Simulation summary

adsorbate-free TiN(100) paired with non-crystalline SiO<sub>2</sub> bearing 4.1 OH per square nanometre, initial uptake of tricarbonyl(1,3-cyclohexadiene)ruthenium after the inhibitor butanal (100 Pa; a layer with a one-molecule gap in each cell wherever it stays), precursor pressure of 10 Pa | transition-state theory on optB88-vdW//r2SCAN+rVV10 (no better than guessing on published processes) (remark: r2SCAN+rVV10 missed its lab check on sticking probabilities; first steps on ideal surfaces, not a film's selectivity; one patch of a glass that a learned potential made; the limits are for a further step that takes 1 s or no time; the slab has a lower form; this approach missed its lab check on selectivity; uptake on SiO2 may be too low; uptake on TiN(100) is rough) | lower limit of log10 of the uptake rate on TiN(100) over that on SiO<sub>2</sub> at 150 °C -20.8 | lower limit of log10 of the uptake rate on TiN(100) over that on SiO<sub>2</sub> at 250 °C -16.9 | lower limit of log10 of the uptake rate on TiN(100) over that on SiO<sub>2</sub> at 350 °C -14.2 | log10 of the TiN(100)/SiO<sub>2</sub> uptake rate ratio, upper limit, at 150 °C -10.6 | log10 of the TiN(100)/SiO<sub>2</sub> uptake rate ratio, upper limit, at 250 °C -7.2 | log10 of the TiN(100)/SiO<sub>2</sub> uptake rate ratio, upper limit, at 350 °C -7.3